Simulation summary

## dissociation step *COOH → *CO + *OH on the (110) facet of RuAl terminated by both Al and Ru
RPBE//rev-vdW-DF2 results
remark: the saddle is mainly another motion than the bond's breaking
reaction barrier measured from the adsorbed reactant: 0.51 eV

## AlH₂(CH₂CHCH₂)* → AlH(CH₂CHCH₂)* + H* on the Al-terminated Ni₂Al₃(10-11) surface
optB88-vdW//rev-vdW-DF2 results
remark: the same calculation in rev-vdW-DF2 missed its lab check; the barrier may be too low, as DFT didn't follow the whole path
reaction barrier measured from the adsorbed reactant: 0.53 eV
saddle-point energy with respect to the gaseous reactant: -2.11 eV

## surface reaction MoO₂Cl₂_ads → MoO₂Cl_ads + Cl_ads on Mo(110) with 10.7 × 10¹⁴ cm⁻² of preadsorbed O, A = 1.12 nm²
rev-vdW-DF2 results
remark: this method missed its lab check on clean surfaces' barriers; the layer rearranges into a higher form than its reference, and a lower one may exist; an adsorbed state may be short-lived; it may split as it lands; the layer has a lower arrangement that the search missed; the saddle has no imaginary mode on a rigid slab; DFT didn't follow the whole path
reaction barrier measured from the adsorbed reactant: 0.10 eV

## MoO₂Cl₂* scission to MoO₂Cl* + Cl* on Si-terminated Mo₃Si (110) precovered by 7.4 Cl nm⁻², A = 1.35 nm²
rev-vdW-DF2 results
remark: this method missed its lab check on clean surfaces' barriers; the layer rearranges into a higher form than its reference, and a lower one may exist; the barrier may be too high, as the path starts above the reactants' lowest state; the saddle is mainly another motion than the bond's breaking
reaction barrier measured from the adsorbed reactant: 1.56 eV

## reaction Zr(N(CH3)2)(Cp)* → Zr(N(CH3)2)* + (Cp)* on Al-terminated D023-ZrAl3(110)
r2SCAN+rVV10//rev-vdW-DF2 results
remark: the same calculation in rev-vdW-DF2 missed its lab check
reaction barrier measured from the adsorbed reactant: 2.45 eV

## reaction (Cp)* → cyclo[CCHCHCHCH]* + H* on Al/Cu-terminated θ-CuAl2(101)
RPBE//rev-vdW-DF2 results
reaction barrier measured from the adsorbed reactant: 1.38 eV

## reaction SiH3CH3* → SiH2CH3* + H* on Si-terminated PtSi(011) (axes b < a < c) precovered with 3.8 CH3 per nm², A = 1.58 nm²
optB88-vdW//rev-vdW-DF2 results
remark: the same calculation in rev-vdW-DF2 missed its lab check on clean surfaces' barriers
reaction barrier measured from the adsorbed reactant: 0.63 eV
reverse reaction barrier with respect to separately adsorbed products: 1.84 eV
saddle-point energy with respect to the gaseous reactant: 0.21 eV

## SiCl₄(ads) → SiCl₃(ads) + Cl(ads) over EtCp-precovered (1.9 per nm²) Ni/Si-terminated NiSi(111), A = 1.54 nm²
RPBE//rev-vdW-DF2 results
remark: the reactant is unbound in this method, so this means little
reaction barrier measured from the adsorbed reactant: 1.04 eV

## SiH₂I₂* → SiHI₂* + H* over Si-terminated CoSi₂(111) in the presence of 6.3 CH₂CHCH₂ per nm², A = 1.12 nm²
optB88-vdW//rev-vdW-DF2 results
remark: the same calculation in rev-vdW-DF2 missed its lab check on clean surfaces' barriers; the surface itself rearranges; the layer rearranges into a higher form than its reference, and a lower one may exist; the search may have missed a lower arrangement of the layer; the barrier may be too low, as DFT didn't follow the whole path
reaction barrier measured from the adsorbed reactant: 1.86 eV
saddle-point energy with respect to the gaseous reactant: 1.19 eV

## the reaction SiHF2* → SiF2* + H* on Mo/Si-terminated tetragonal MoSi2(110)
r2SCAN+rVV10//rev-vdW-DF2 results
remark: the same calculation in rev-vdW-DF2 missed its lab check; the saddle has no imaginary mode on a rigid slab; the saddle is mainly another motion than the bond's breaking
reaction barrier measured from the adsorbed reactant: 0.26 eV

## reaction Ir(C2H4)2(Cp)* → Ir(C2H4)(Cp)* + C2H4* on Si-terminated IrSi(011) (axes b < a < c)
rev-vdW-DF2 results
remark: this method missed its lab check; the saddle has no imaginary mode on a rigid slab
reaction barrier measured from the adsorbed reactant: 0.81 eV
saddle-point energy with respect to the gaseous reactant: -0.99 eV

## CH₃OH(ads) → CH₂OH(ads) + H(ads) on Me-amd-precovered (2.4 nm⁻²) Ru(10-15), 1.69 nm² cell, Me-amd: N,N'-dimethylacetamidinate
RPBE//rev-vdW-DF2 results
remark: the reactant is unbound in this method, so this means little
reaction barrier measured from the adsorbed reactant: 0.82 eV

## the reaction Rh(acac)(CO)2* → Rh(acac)(CO)* + CO* on Rh(111) precovered with 11.4 Al per nm², 1.57 nm² cell, acac: acetylacetonate
rev-vdW-DF2 results
remark: this method missed its lab check on clean surfaces' barriers; the surface itself rearranges; a bond is so stretched that an adsorbate may be little more than its pieces; it may split as it lands; the layer has a lower arrangement that the search missed; the search may have missed a lower arrangement of the layer
reaction barrier measured from the adsorbed reactant: 0.72 eV

## reaction Al(C2H5)3* → Al(C2H5)2* + C2H5* on Al/Ni-terminated NiAl(110) precovered with 3.0 (EtCp) per nm², A = 1.64 nm²
RPBE//rev-vdW-DF2 results
remark: it may split as it lands; the reactant is unbound in this method, so this means little
reaction barrier measured from the adsorbed reactant: 1.36 eV

## reaction Ni(CO)* → Ni* + CO* on Ni-terminated δ-Ni2Si(100) (axes b < a < c) precovered with 15.3 Si per nm², A = 1.05 nm²
optB88-vdW//rev-vdW-DF2 results
remark: the same calculation in rev-vdW-DF2 missed its lab check on clean surfaces' barriers; the barrier may be far too high, as the path may not begin at the reactant's lowest pose
reaction barrier measured from the adsorbed reactant: 1.02 eV
change in transition-state energy from the clean surface, with both energies relative to the gas: 0.52 eV

## surface reaction CH₃C_ads → CH₂C_ads + H_ads on HfN(100), Hf/N termination
optB88-vdW//rev-vdW-DF2 results
remark: the same calculation in rev-vdW-DF2 missed its lab check
reaction barrier measured from the adsorbed reactant: 0.66 eV